Task: estimate the LAK on r²SCAN geometries result for heavily nitrogen-doped ZnSe (F-43m, 1.4×10²¹ dopant atoms/cm³ on 6.25% of the selenium sites) (periodically doped with neutral impurities, r2SCAN cell parameters from before doping, excluding SOC) (remark: not checked against measurements).
Answer: Fermi level depth below the valence band maximum (undoped host, rigid-band approximation, same hole concentration) 0.220 eV and g(EF) of the undoped host in the rigid-band model at equal hole concentration 9.7e+21 per eV per cm³

Task: estimate the LAK on r²SCAN geometries result for heavily cadmium-doped AlAs (F-43m, 1.4×10²¹ dopant atoms/cm³ on 6.25% of the aluminum sites) (periodically doped with neutral impurities, r2SCAN cell parameters from before doping, excluding SOC) (remark: not checked against measurements).
Answer: valence band maximum relative to the Fermi level in the undoped crystal with the same hole density and a uniform neutralising background 0.230 eV

Q: What does LAK on r²SCAN geometries give for GaAlAs2 (P-4m2) with Si on 6.25% of the As sites (1.4×10²¹ cm⁻³) (ordered alloy, periodic array of neutral dopants, at the undoped r2SCAN lattice, no spin-orbit coupling) (remark: not checked against measurements)?
A: The valence band maximum relative to the Fermi level in the undoped crystal with the same hole density and a uniform neutralising background is 0.284 eV.

Q: What does TASK on r²SCAN geometries give for GaAlAs2 (P-4m2) with Si on 1.56% of the As sites (3.4×10²⁰ cm⁻³) (ordered alloy, periodic array of neutral dopants, at the undoped r2SCAN lattice, no spin-orbit coupling) (remark: not checked against measurements)?
A: The valence band maximum relative to the Fermi level in the undoped crystal with the same hole density and a uniform neutralising background is 0.126 eV.